Simulation summary

| crystal | symmetry | system | functional | remark | result |
|---|---|---|---|---|---|
| As2 Ca1 O8 Pt1 | C2/m, no. 12 | +1% biaxial strain in the (001) plane | PBEsol | without LO-TO splitting | highest optical phonon frequency at Γ 914 cm⁻¹ |
| Co2 In3 | P-3m1, no. 164 | - | SCAN | - | electronic DOS in a window of about ±0.2 eV centered on the Fermi energy 0.565 states/eV per atom; spin polarization around the Fermi energy -55.91 %; maximum site-projected spin moment 1.278 μB |
| SnSi6C | P3m1 | at 10 GPa | mBEEF | - | electronic DOS in a window of about ±0.2 eV centered on the Fermi energy 0.152 states/eV per atom |
| AgSb3 | R-3m | - | optB88-vdW | - | V/N 28.2 Å3/atom |
| Cd3HgSe2Te2 | P3m1 | - | Stillinger-Weber (force field) | - | elastic tensor component C44 20.21 GPa; Poisson's ratio from the Hill-averaged bulk and shear moduli 0.296; polycrystalline longitudinal elastic wave velocity vl 3.455 km s⁻¹; transverse elastic wave velocity in the polycrystal 1.858 km s⁻¹; Debye characteristic temperature from elastic data 197.3 K |
| Au1 Cl1 Rb2 | Cmcm, no. 63 | -1.2% uniaxial strain along [010] | PET-OMAD-S (machine-learned potential) | - | E_strain 0.348 meV per atom; uniaxial stress (tension positive) -0.271 GPa |
| Ti7Ge | Pm-3 | - | PBEsol+DMFT | - | long-time d-shell moment in the paramagnet (maximum over sites) 0.266 μB; highest instantaneous on-site magnetic moment of the d electrons 1.681 μB; mass enhancement factor 1.255 |
| Ag1 Cd1 Ga1 S1 Se2 | P1, no. 1 | - | r2SCAN+SOC | - | CBM effective mass 0.10 m_e |
| As1 In4 N1 P2 | R3m, no. 160 | at 4 GPa | GFN1-xTB (tight binding) | - | V/N 23.1 Å3/atom |
| Ge1 Si9 | R3m, no. 160 | - | r2SCAN | - | unit cell dimension a 3.864 angstrom; c-axis lattice parameter 47.31 angstrom; mass density 2.650 g/cm³; average nearest-neighbor distance ⟨dNN⟩ 2.359 angstrom |
| La2Se2Po | C2/m | - | LDA | - | V/N 32.0 Å3/atom |
| Cu1 Li1 Sc2 Se4 | I-42m, no. 121 | - | HSE06 | without LO-TO splitting | highest optical phonon frequency at Γ 313 cm⁻¹ |